HSE06+D3(BJ) predicts that 3R-WS2 (space group R3m) (at 1.5 gigapascals) has a calculated minimum direct energy gap of 2.417 eV. As measured, WS2 (3R, R3m) at ambient pressure has a smallest direct gap of 2.06 eV (77 K, A exciton transition energy, exciton binding not added).
PBEsol predicts that NaAuS3 (space group C2/c) has a calculated minimum direct energy gap of 1.646 eV.
CAM-B3LYP gives Sr3Ti2PbO9 (space group P-3m1) a calculated minimum direct energy gap of 7.449 eV.
r²SCAN+D3(BJ)-ATM predicts that AgNCO (space group P2_1/m) (-4.5% strain applied along the [100] axis) has a calculated minimum direct energy gap of 3.549 eV.
r²SCAN gives Sc2Ge2S7 (space group C2/m) a calculated minimum direct energy gap of 1.305 eV.
HSE06 predicts that YTlSSe (space group P-6m2) has a calculated minimum direct energy gap of 3.074 eV.
HSE06 gives LiTaIrAl (space group F-43m) a calculated minimum direct energy gap of 2.055 eV.
WC gives B3As2Sb (space group Imm2) (under biaxial strain of +2.4% in the (010) plane) a calculated minimum direct energy gap of 1.249 eV.
HSE06 gives Cd3HgS2Se2 (space group R3m) (under biaxial strain of +3% in the (10-10) plane) a calculated minimum direct energy gap of 0.910 eV, an elastic strain energy of 11.80 meV per atom and an average of the two in-plane principal stresses (tension taken as positive) of 2.299 GPa.
HSE06 gives SrMg2SbBi (space group P3m1) a calculated minimum direct energy gap of 1.580 eV.
r²SCAN+D3(BJ) predicts that TiP2O6F2 (space group P-3m1) (under biaxial strain of +0.75% in the (0001) plane) has a calculated minimum direct energy gap of 2.741 eV.
r²SCANh predicts that Ca3ZnO4 (space group Pm) has a calculated minimum direct energy gap of 3.512 eV.